When P42/nmc tetragonal ZrO<sub>2</sub> containing 3.12% silicon and 3.12% tin on the metal sites (zero external stress, random alloy modelled by one Zr<sub>30</sub>SiSnO<sub>64</sub> SQS) is calculated with r²SCAN+rVV10, the average Born effective charge of Si is 3.81 e, the average Born effective charge of Zr is 5.42 e, the average Born effective charge of Sn is 4.43 e and the average Born effective charge of O is -2.67 e.